compound	system	functional	remark	result
hydroxylated monoclinic HfO2(-111), with 2.3 terminal OH and 2.3 bridging OH per nm², then modified (OH replaced by Br: 3.1 per nm²)	recoil ejection of HfBr from the surface, kick along the outward normal to the group HfBr as a whole with ligands that it shared with its neighbours, which has 5 Hf-O, 1 Hf-Br and 1 Br-Hf bonds to the surface and whose Hf lies 2.05 Å below the highest atom, 1.31 nm² cell at 0 K	HSE06 on r²SCAN geometries	not checked against measurements	frozen-atom removal energy (to take neutral HfBr far away with every atom frozen) 21.10 eV
atomic H adsorbed on Si-terminated PtSi(011) (axes b < a < c) precovered with 3.8 CH2CHCH2 per nm²	1.58 nm² cell	optB88-vdW//rev-vdW-DF2	the same calculation in rev-vdW-DF2 missed its lab check on clean surfaces	formation energy (against H2(g)) -0.39 eV; change in adsorption energy from the clean surface (positive if weaker) 0.24 eV